formula; case; functional; result
the first intermediate in the aqueous cleavage of the Si-N bond of Si(OH)3-N(CH3)SiH3 (a cluster model of SiCN) by OH⁻; "3 further explicit waters, etchant at 1 mol/L, associative path; at this point: adduct"; B3LYP-D4/C-PCM; length of the Si–N bond to the leaving group 1.753 angstrom
the fourth transition state in the aqueous cleavage of the Si-N bond of SiF3-NHSiH3 (a cluster model of silicon nitride) by OH⁻; "4 further explicit waters, etchant at 1 mol/L, associative path; at this point: Si-N breaks"; B3LYP-D4/C-PCM; "length of the Si–N bond to the leaving group 2.315 angstrom; magnitude of the imaginary frequency ν‡ 173 cm⁻¹"
the third transition state in the aqueous cleavage of the Si-N bond of Si(CH3)2(NH2)-NHSiH3 (a cluster model of SiCN) by H2PO4⁻; "3 further explicit waters, etchant at 1 mol/L, associative path; at this point: Si-N breaks"; B3LYP-D4/C-PCM; "length of the Si–N bond to the leaving group 2.677 angstrom; magnitude of the imaginary frequency ν‡ 47 cm⁻¹"
TS2 (Si–N hydrolysis assisted by NH3, Si nitride model cluster Si(NHSiH3)(NH2)2-NHSiH3, aqueous phase); "3 further explicit waters, etchant at 1 mol/L, associative path; at this point: 2 H transfers"; B3LYP-D4/C-PCM; "length of the Si–N bond to the leaving group 1.782 angstrom; magnitude of the imaginary frequency ν‡ 801 cm⁻¹"
first transition state in aqueous cleavage of the Si-N bond of Si(CH3)2(NH2)-NHSiH3 (cluster model of SiCN) by OH⁻ with N(CH3)4⁺; "3 further explicit waters, etchant at 1 mol/L, its parts already together, associative path; at this point: Si-O forms"; B3LYP-D4/C-PCM; "length of the Si–N bond to the leaving group 1.755 angstrom; magnitude of the imaginary frequency ν‡ 130 cm⁻¹; forming Si–O bond distance 2.262 angstrom; angle of the bond being formed to the leaving-group bond 80 °"
the second transition state in the aqueous cleavage of the Si-N bond of Si(OH)3-NH2 (a cluster model of silicon nitride) by HF; "4 further explicit waters, etchant at 1 mol/L, associative path; at this point: Si-N breaks"; B3LYP-D4/C-PCM; "length of the Si–N bond to the leaving group 2.740 angstrom; magnitude of the imaginary frequency ν‡ 94 cm⁻¹"
third intermediate in the aqueous cleavage of the Si-N bond of Si(NHSiH3)(OH)2-NHSiH3 (a cluster model of silicon nitride) by acid hydrolysis with H3O⁺; "3 further explicit waters, etchant at 1 mol/L, associative path; at this point: adduct"; B3LYP-D4/C-PCM; length of the Si–N bond to the leaving group 1.766 angstrom